Simulation summary

Fe3Co2 in P4/mmm by SevenNet-l3i5 (machine-learned potential) -> E_form -0.1 eV atom⁻¹
ZnGa2Se3Te in C2 by r2SCAN meta-GGA -> E_form -0.7 eV atom⁻¹
AgPd5Al9 in R3 by PET-MAD-S 1.6 (machine-learned potential) -> E_form -0.7 eV atom⁻¹
YIrGe in Pnma by DFT-LDA (remark: doubtful: it includes the strain energy of another functional's geometry) -> E_form -1.0 eV atom⁻¹
Bi2Se3 in R-3c by HSE06 hybrid DFT -> E_form -0.3 eV atom⁻¹ [expt.: Bi2Se3 (R-3m): formation enthalpy -140.2 kJ/mol]
LuAu4 in I4/m by DFT (PBEsol) -> E_form -0.6 eV atom⁻¹
ZnCd2Hg2Se2Te3 in Cm by HSE06 hybrid DFT -> E_form -0.5 eV atom⁻¹
AgCuSn in I4/mmm by BEEF-vdW (remark: doubtful: it includes the strain energy of another functional's geometry) -> E_form 0.1 eV atom⁻¹
Nb3S4 in P-3m1, atomically thin sheet, 1L by vdW-DF3-opt2 -> E_form -1.2 eV atom⁻¹
Bi2Sb4S3Te6 in Cm, atomically thin sheet, 1L by rVV10 -> E_form -0.1 eV atom⁻¹
YHOSe in P21/m by HSE06 hybrid DFT -> E_form -2.1 eV atom⁻¹
In3Al2Sb5 in I-4m2 by r²SCAN+D3(BJ) -> E_form -0.2 eV atom⁻¹
Ba3W2O9 in R-3c by HSE06 hybrid DFT (remark: doubtful: it includes the strain energy of another functional's geometry) -> E_form -2.7 eV atom⁻¹
CuC3NH4I in P-1, sheet, 1 layer by rVV10 -> E_form -0.2 eV atom⁻¹
Ga2TeSe in P3m1, sheet, 1 layer by r²SCAN+D3(BJ) -> E_form -0.5 eV atom⁻¹
SrHOI in P63mc by HSE06 hybrid DFT -> E_form -2.0 eV atom⁻¹
Y2Pt4InAl in P-3m1 by HSE06 hybrid DFT (remark: doubtful: it includes the strain energy of another functional's geometry) -> E_form -1.2 eV atom⁻¹
YAsO4 in P6222 by HSE06 hybrid DFT -> E_form -2.4 eV atom⁻¹
MgAg2SiTeS3 in Cm by r²SCAN+D4 (remark: doubtful: it includes the strain energy of another functional's geometry) -> E_form -0.7 eV atom⁻¹
Ta4CoIr3Ge4 in Pm by DFT (PBEsol) -> E_form -0.5 eV atom⁻¹
indium(I) selenide in P-3m1 by rMS-RPBEl (remark: doubtful: it includes the strain energy of another functional's geometry) -> E_form -0.2 eV atom⁻¹
Zr3Ti3GeSi2 in P-62m by PET-OMAD-S (machine-learned potential) -> E_form -0.8 eV atom⁻¹
WMo2ReS8 in Cm, atomically thin sheet, 1L by r²SCAN+D3(BJ) -> E_form -0.8 eV atom⁻¹
Cd2Zn4S3Se3 in Cm by PET-MAD-S 1.6 (machine-learned potential) -> E_form -0.9 eV atom⁻¹
Zr2Pt2S6TeSe in Cm by HSE06+D3(BJ) (remark: doubtful: it includes the strain energy of another functional's geometry) -> E_form -1.1 eV atom⁻¹
Ba2SnGeO6 in P21 by r2SCAN meta-GGA -> E_form -2.4 eV atom⁻¹
Hf3Ni2Si3Ge in Cm by DFT (PBEsol) -> E_form -0.8 eV atom⁻¹
Hf6Zr2C4N in C2/m by r2SCAN meta-GGA -> E_form -1.1 eV atom⁻¹
V3Te4Se2 in Cm by rev-vdW-DF2 -> E_form -0.5 eV atom⁻¹
RuRhZnSn in F-43m by SOGGA (remark: doubtful: it includes the strain energy of another functional's geometry) -> E_form -0.3 eV atom⁻¹
Pd8AuSn2 in Immm by rev-vdW-DF2 (remark: doubtful: it includes the strain energy of another functional's geometry) -> E_form -0.2 eV atom⁻¹
Ga4As2PBi in P-42m by r2SCAN meta-GGA -> E_form -0.3 eV atom⁻¹